Calculations on Re on Al's site in α-Al2O3 (space group R-3c) (charge -1, spin 1/2, about C1 symmetry, nucleus: Al with 6 O at 1.81 to 1.99 Å, 3.51 Å from the atom with the most spin) with r2SCAN on HSE06 geometries yield an e²qQ/h of ²⁷Al of -3.91 MHz and an integrated spin magnetization in the atom's Voronoi volume of 0.002 electrons.
With PBEsol on HSE06 geometries, we obtain for a Sc–vacancy defect pair (Sc_Al–V_N) in wurtzite AlN (space group P63mc, No. 186) (charge -1, spin 1, about Cs symmetry, nucleus: Al with 3 N at 1.91 to 1.93 Å, 2.82 Å from the atom with the most spin) an e²qQ/h of ²⁷Al of 3.82 MHz and an integrated spin magnetization in the atom's Voronoi volume of 0.235 electrons.